Computed values

SrNi2Si2N in I4/mmm, Ba substituting for Sr, 1 in 5 | vdW-DF (remark: doubtful: it includes the strain energy of another functional's geometry) | energy of substitution: 0.34 eV
orthorhombic Ba2SiO4 in Pnma, Ga substituting for Si, 1 in 4 | HSE06 (remark: doubtful: it includes the strain energy of another functional's geometry) | energy of substitution: 6.74 eV
In2ZnZr3 in P4/mmm, tetragonal, Pb_In defect, 1 in every 18 substituted | HSE06 | energy of substitution: 0.41 eV
NaCrSe2 in R3m, S substituting for Se (site 2 of 2), 1 in 14 | optB88-vdW (remark: doubtful: it includes the strain energy of another functional's geometry) | energy of substitution: -0.54 eV
6R-TaS2 in R3m, Ge substituting for S (site 3 of 4), 1 in 16 | rVV10 | energy of substitution: 3.24 eV
Fe2Zr3Si3 in Cmcm, orthorhombic, Ge_Si defect (next to 2 Fe and 7 Zr), 1 in every 18 substituted | PET-MAD-S 1.6 (machine-learned potential) | energy of substitution: 0.16 eV
9R-RuBaO3 in R-3m, rhombohedral, La_Ba defect (site 2 of 2), 1 in every 6 substituted | AM05 (remark: doubtful: it includes the strain energy of another functional's geometry) | energy of substitution: -0.78 eV
FeCaPN in P4/nmm, tetragonal, Na_Ca defect, 1 in every 8 substituted | optB88-vdW (remark: doubtful: it includes the strain energy of another functional's geometry) | energy of substitution: 2.40 eV
Mg2YPt9 in P4/mmm, Cd substituting for Mg, 1 in 4 | AM05 (remark: doubtful: it includes the strain energy of another functional's geometry) | energy of substitution: 1.50 eV
AlB3P3As in Pm, monoclinic, Te_As defect, 1 in every 8 substituted | SCAN+rVV10 (remark: doubtful: it includes the strain energy of another functional's geometry) | energy of substitution: 2.43 eV
tetragonal WBaO4, Mn_W defect, 1 in every 4 substituted | HSE06 (remark: doubtful: it includes the strain energy of another functional's geometry) | energy of substitution: 5.81 eV
L12 GaFe3, W_Fe defect, 1 in every 24 substituted | PET-OMat-S (machine-learned potential) | energy of substitution: 1.10 eV